| compound | space group | system | method | result |
|---|---|---|---|---|
| Sc₄Pd₂Al | No. 166 | (0001) surface, slab thickness = 14.7 Å | DFT (LDA) | electron work function 2.89 eV |
| Pt₃AgCu₈ | No. 47 | Au substitutional on Cu (Au_Cu) (site 4 of 5), substituted fraction x = 1/32 | DFT-PBEsol | substitution energy E_sub 0.35 eV |